Simulation summary

## an N vacancy with added H near the interface of Si3N4 on Si(001), 0.3 Å into the amorphous Si3N4 from interface 1
HSE results
remark: one site in one model; the defect moves or rebonds away from this site; the passivant doesn't stay bonded at the defect; includes a wider rearrangement of the stack; not checked against measurements
binding energy of H relative to an interstitial H 4.3 Å into the amorphous Si<sub>3</sub>N<sub>4</sub>, E<sub>F</sub> at the valence-band maximum of Si (positive = bound): -0.50 eV
H passivation (binding) energy vs. interstitial H at 4.3 Å depth in amorphous Si<sub>3</sub>N<sub>4</sub>, E<sub>F</sub> − E<sub>V</sub> = E<sub>g</sub>/2 in Si, positive if bound: -0.50 eV